Within PBEsol, Cd replacing Ag (next to 10 Ag) in ScAg₅ in P4/mmm (1 of 20 replaced) is found to have a substitution energy of -0.33 eV. MnRhCoGa in F4̄3m was studied in r²SCAN, where its lowest optical phonon at the zone centre (negative if imaginary) equals 198.1 cm⁻¹.